DFT results

V_N near the Si₃N₄/Al₀.₂₅Ga₀.₇₅N interface on the polar faces of Al₀.₂₅Ga₀.₇₅N, 0.8 Å into the Al0.25Ga0.75N from interface 2, the N face, (000-1), of Al0.25Ga0.75N against Si3N4, at a site bonded to 3 Ga + 1 Si
functional: HISS
remark: one site in one model; a metastable level in HSE06; the same calculation in HSE06 missed its lab check
energy of the +3/+2 transition level relative to the valence-band edge of Al₀.₂₅Ga₀.₇₅N: 1.40 eV
energy of the +2/+1 transition level relative to the valence-band edge of Al₀.₂₅Ga₀.₇₅N: 0.88 eV

near-interfacial oxygen vacancy in the Al₂O₃/Al₀.₂₅Ga₀.₇₅N(0001) system, 1.7 Å into the amorphous Al2O3 from interface 2, the N face, (000-1), of Al0.25Ga0.75N against Al2O3, at a site bonded to 3 Al
functional: HISS
remark: one site in one model; a metastable level in HSE06; a lower structure may be missing; the same calculation in HSE06 missed its lab check
energy of the +2/+1 transition level relative to the valence-band edge of Al₀.₂₅Ga₀.₇₅N: 3.38 eV

an N dangling bond (backed by two Al and one Ga) near the interface of SiO2 on the polar faces of Al0.25Ga0.75N, 1.0 Å into the Al0.25Ga0.75N from interface 2, the N face, (000-1), of Al0.25Ga0.75N against SiO2
functional: HSE
remark: one site in one model; this method failed its lab check on Si and SiC
energy of the 0/-1 transition level relative to the valence-band edge of Al₀.₂₅Ga₀.₇₅N: 1.78 eV
thermodynamic transition level (0/-1), energy below the conduction band edge of Al₀.₂₅Ga₀.₇₅N: 1.94 eV
thermodynamic charge-state transition energy (0/-1) measured from the valence band top of amorphous SiO₂: 2.67 eV
energy from the 0/-1 transition level up to the amorphous SiO₂ CBM: 4.81 eV